At the r²SCAN+rVV10 level, the tetragonal NiF2(100)/TiO2(100) (P4_2/mnm) interface shows a W_sep of 2.26 J/m2, a smallest cross-interface atomic separation of 1.96 angstrom and an interface dipole barrier of 0.469 eV.

At the r²SCAN+rVV10 level, the face-centered cubic Ag(100)/tetragonal Cu2HgSiTe4(001) interface (remark: this method failed a lab check: work of separation) shows a W_sep of 0.965 J/m2.

At the r²SCAN+rVV10 level, the rhombohedral Bi2Te3(0001)/orthorhombic CaTiO3(010) interface shows a W_sep of 0.354 J/m2, a smallest cross-interface atomic separation of 3.29 angstrom and an interface dipole barrier of 0.457 eV.

According to r²SCAN+rVV10, Pnnm PtGe2(010) on R-3m Sr3V2O8(01-12) (remark: this method failed a lab check: work of separation) has a W_sep of 0.842 J/m2.